Simulation summary

r2SCAN predicts that LaTiN2 [Pmmn, No. 59] has a mass density of 6.37 g cm⁻³, a formation energy with respect to competing phases of 22 meV per atom, a cohesive energy per atom of 6.26 eV per atom and a N(EF) of 0.39 per eV per atom. r2SCAN predicts that Li2ZrN2 [P-3m1, No. 164] has a mass density of 4.37 g cm⁻³ and a cohesive energy per atom of 5.00 eV per atom. r2SCAN+rVV10 predicts that Ba4Ir6O19 [I23] has a mass density of 8.04 g cm⁻³, a formation energy with respect to competing phases of 7 meV per atom and a cohesive energy per atom of 5.35 eV per atom. r2SCAN predicts that Mn8Pd15Ge8F [F-43m, No. 216] has a mass density of 9.23 g cm⁻³, a formation energy with respect to competing phases of 103 meV per atom, a cohesive energy per atom of 4.21 eV per atom and a N(EF) of 0.39 per eV per atom. r2SCAN predicts that La23MoO26(O2)11 [Pm] has a mass density of 6.08 g cm⁻³, a formation energy with respect to competing phases of 56 meV per atom and a cohesive energy per atom of 6.32 eV per atom. r2SCAN+U+rVV10 gives Ca7CuW8O32 [P-4] a mass density of 6.45 g cm⁻³ and a formation energy with respect to competing phases of 38 meV per atom. r2SCAN gives Ac3BC2N [Cmcm, No. 63] a mass density of 7.96 g cm⁻³ and a cohesive energy per atom of 5.77 eV per atom. r2SCAN gives alpha-FeP4 a mass density of 4.16 g cm⁻³, a formation energy with respect to competing phases of 6 meV per atom and a cohesive energy per atom of 3.99 eV per atom. In the lab, it shows a density of 4.133 g/cm³ (monoclinic).